Within rev-vdW-DF2//r2SCAN+rVV10, the etch step (*O)Si(OH)3 + H2O(g) → *OH + Si(OH)4(g) (H2O breaking the last Si-O back bond; once the site has reacted with 2 H2O) on α-SiO₂ (cristobalite) (101) functionalized with 4.9 NH₂ groups per nm² (1.63 nm² cell) (remark: not checked against measurements; the surface is metastable, as it has a lower form) is found to have an adsorption energy E_ads before reaction (negative = exothermic) of -0.65 eV, a reaction energy from separated reactants to separated products of 0.62 eV, an energy of the adsorbed products relative to the separated reactants of -0.65 eV and a desorption energy E_des of the volatile product of 1.27 eV.

The etch step (*Ge)(*GeH)2Ge• + CF4(g) → (*Ge)(*GeH)2GeF + CF3(g) (the dangling bond taking F from CF4) on H-Ge(110) surface with each top Ge atom singly terminated (1.36 nm² cell) was studied in HSE06-D3(BJ)//r2SCAN+rVV10 with a ωB97M-V cluster correction (remark: not checked against measurements), where its adsorption energy E_ads before reaction (negative = exothermic) equals -0.12 eV, its reaction energy from separated reactants to separated products equals 0.78 eV, its energy of the adsorbed products relative to the separated reactants equals 0.63 eV and its desorption energy E_des of the volatile product equals 0.15 eV.